Formula & Symmetry & Theory & Shear modulus [GPa] & Young's modulus [GPa] \\
\hline
SnSi & F-43m & r2SCAN & 42 & 103 \\